Computed values

a learned potential, harmonic, on a structure that the potential relaxed and DFT didn't gives YPtGa5Ge (space group P4mm) (element: Y) a lowest Γ-point optical phonon frequency from a machine-learned potential (negative if imaginary) of 11 1/cm, a MLIP highest zone-center phonon frequency without the non-analytical correction of 274 1/cm, a MLIP-predicted frequency of the softest cell-doubling mode (negative for an unstable mode) of -25 1/cm, a MLIP minimum phonon frequency ω_min (negative if imaginary, otherwise 0) of -25 1/cm and an upper limit of the phonon spectrum predicted by an ML potential of 274 1/cm.

a learned potential, harmonic, on a structure that the potential relaxed and DFT didn't gives FeTa4O11 (space group P6_322) (element: Fe) a lowest Γ-point optical phonon frequency from a machine-learned potential (negative if imaginary) of -40 1/cm, a MLIP highest zone-center phonon frequency without the non-analytical correction of 938 1/cm, a MLIP-predicted frequency of the softest cell-doubling mode (negative for an unstable mode) of -54 1/cm, a MLIP minimum phonon frequency ω_min (negative if imaginary, otherwise 0) of -54 1/cm and an upper limit of the phonon spectrum predicted by an ML potential of 944 1/cm.

a learned potential, harmonic, on a structure that the potential relaxed and DFT didn't gives KNa11Al4F24 (space group R3) a lowest Γ-point optical phonon frequency from a machine-learned potential (negative if imaginary) of 67 1/cm, a MLIP highest zone-center phonon frequency without the non-analytical correction of 643 1/cm, a MLIP-predicted frequency of the softest cell-doubling mode (negative for an unstable mode) of 48 1/cm, an upper limit of the phonon spectrum predicted by an ML potential of 688 1/cm, an average phonon frequency from a machine-learning interatomic potential of 289 1/cm and an upper-to-lower edge frequency ratio of the lowest phonon band gap (machine-learning potential, 1 if no gap) of 1.05.

a learned potential, harmonic, on a structure that the potential relaxed and DFT didn't gives Zr3B4Se (space group P-6m2) a lowest Γ-point optical phonon frequency from a machine-learned potential (negative if imaginary) of 156 1/cm, a MLIP highest zone-center phonon frequency without the non-analytical correction of 700 1/cm, a MLIP-predicted frequency of the softest cell-doubling mode (negative for an unstable mode) of 83 1/cm, a MLIP minimum phonon frequency ω_min (negative if imaginary, otherwise 0) of 0 1/cm, an upper limit of the phonon spectrum predicted by an ML potential of 718 1/cm and an average phonon frequency from a machine-learning interatomic potential of 396 1/cm.

a learned potential, harmonic, on a structure that the potential relaxed and DFT didn't predicts that B4CN2 (space group Imma) has a lowest Γ-point optical phonon frequency from a machine-learned potential (negative if imaginary) of 216 1/cm, a MLIP highest zone-center phonon frequency without the non-analytical correction of 1279 1/cm, a MLIP-predicted frequency of the softest cell-doubling mode (negative for an unstable mode) of 119 1/cm, a MLIP minimum phonon frequency ω_min (negative if imaginary, otherwise 0) of 0 1/cm, an upper limit of the phonon spectrum predicted by an ML potential of 1279 1/cm and an average phonon frequency from a machine-learning interatomic potential of 783 1/cm.

a learned potential, harmonic, on a structure that the potential relaxed and DFT didn't gives Li3SrN3 (space group Imm2) a lowest Γ-point optical phonon frequency from a machine-learned potential (negative if imaginary) of -135 1/cm, a MLIP highest zone-center phonon frequency without the non-analytical correction of 1416 1/cm, a MLIP-predicted frequency of the softest cell-doubling mode (negative for an unstable mode) of -138 1/cm, a MLIP minimum phonon frequency ω_min (negative if imaginary, otherwise 0) of -138 1/cm and an upper limit of the phonon spectrum predicted by an ML potential of 1416 1/cm.

a learned potential, harmonic, on a structure that the potential relaxed and DFT didn't gives Fe2TiO5 (space group C2/c) a lowest Γ-point optical phonon frequency from a machine-learned potential (negative if imaginary) of 85 1/cm, a MLIP highest zone-center phonon frequency without the non-analytical correction of 763 1/cm, a MLIP-predicted frequency of the softest cell-doubling mode (negative for an unstable mode) of 61 1/cm, a MLIP minimum phonon frequency ω_min (negative if imaginary, otherwise 0) of 0 1/cm, an upper limit of the phonon spectrum predicted by an ML potential of 773 1/cm and an average phonon frequency from a machine-learning interatomic potential of 373 1/cm.

a learned potential, harmonic, on a structure that the potential relaxed and DFT didn't predicts that silver (space group C222_1) has a lowest Γ-point optical phonon frequency from a machine-learned potential (negative if imaginary) of 6 1/cm, a MLIP highest zone-center phonon frequency without the non-analytical correction of 180 1/cm, a MLIP-predicted frequency of the softest cell-doubling mode (negative for an unstable mode) of 2 1/cm, a MLIP minimum phonon frequency ω_min (negative if imaginary, otherwise 0) of 0 1/cm, an upper limit of the phonon spectrum predicted by an ML potential of 180 1/cm and an average phonon frequency from a machine-learning interatomic potential of 113 1/cm.